Calculated properties

r2SCAN+rVV10 run on clean (-111)-oriented monoclinic HfO2 surface, F atom (bonded to C, and to Hf of the surface) of intact adsorbed CF4, coverage = 0.76/nm2 finished: F–C bond length = 1.35 Å, distance from adsorbate F to the bonded surface Hf atom = 2.62 Å, z coordinate relative to the highest non-hydrogen atom of the slab without adsorbate = 1.4 Å
PBEsol at r2SCAN's lattice run on 4H-carborundum in P6_3mc, hexagonal, F_i defect, 4H structure, net charge +1, Cs-symmetric geometry finished: length of the defect's F-C bond = 1.484 Å